First-principles data

We ran r²SCAN on V6Mo5Ir [Immm] and found that its average Bader volume of V is 10.3 Å^3, its average Bader volume of Mo is 17.3 Å^3 and its average Bader volume of Ir is 21.4 Å^3. When V2RuPt2 [C2/m] is calculated with r²SCAN, the average Bader volume of V is 9.5 Å^3, the average Bader volume of Ru is 15.6 Å^3 and the average Bader volume of Pt is 18.1 Å^3. We ran r²SCAN on WZn₃N₄ [I-42m, #121] and found that its average Bader volume of Zn is 10.6 Å^3, its average Bader volume of W is 11.6 Å^3 and its average Bader volume of N is 13.4 Å^3. We ran r²SCAN on Ni₄La₂Ge₃P [P4mm, #99] and found that its average Bader volume of La is 20.6 Å^3, its average Bader volume of Ni is 13.5 Å^3, its average Bader volume of Ge is 18.3 Å^3 and its average Bader volume of P is 18.4 Å^3.